{"compound": "glassy Si67C33 (ρ = 2.376 g/cm³)", "method": "r²SCAN+rVV10", "remark": "a learned potential made the glass", "harmonic vibrational heat capacity per unit mass at 500 K [J g⁻¹ K⁻¹]": 0.938, "harmonic vibrational heat capacity per unit mass at 600 K [J g⁻¹ K⁻¹]": 0.981}
{"compound": "glassy 60SnO2·40ZnO", "method": "r²SCAN+rVV10", "remark": "a learned potential made the glass", "harmonic vibrational heat capacity per unit mass at 500 K [J g⁻¹ K⁻¹]": 0.475, "harmonic vibrational heat capacity per unit mass at 600 K [J g⁻¹ K⁻¹]": 0.489}